DFT results

[r2SCAN] LiInS2 [Pna21]: frequency of the most intense Raman mode = 264 cm⁻¹, area percentage of the strongest Raman peak = 38, scattering efficiency of the strongest Raman-active phonon = 540 ×10⁻⁹ per cm per sr, combined scattering efficiency of all Raman-active modes = 1400 ×10⁻⁹ per cm per sr, average high-frequency dielectric constant ε∞ = 4.58
[r2SCAN] MgPdPt2O6 [Cmmm]: frequency of the most intense Raman mode = 724 cm⁻¹, area percentage of the strongest Raman peak = 25, scattering efficiency of the strongest Raman-active phonon = 1300 ×10⁻⁹ per cm per sr, combined scattering efficiency of all Raman-active modes = 5200 ×10⁻⁹ per cm per sr, average high-frequency dielectric constant ε∞ = 8.58
[r2SCAN] α-YSF [P4/nmm]: frequency of the most intense Raman mode = 273 cm⁻¹, area percentage of the strongest Raman peak = 39, scattering efficiency of the strongest Raman-active phonon = 150 ×10⁻⁹ per cm per sr, combined scattering efficiency of all Raman-active modes = 390 ×10⁻⁹ per cm per sr, average high-frequency dielectric constant ε∞ = 5.34
[r2SCAN] Mg3P2 [Ia-3]: frequency of the most intense Raman mode = 203 cm⁻¹, area percentage of the strongest Raman peak = 53, scattering efficiency of the strongest Raman-active phonon = 280 ×10⁻⁹ per cm per sr, combined scattering efficiency of all Raman-active modes = 520 ×10⁻⁹ per cm per sr, average high-frequency dielectric constant ε∞ = 6.41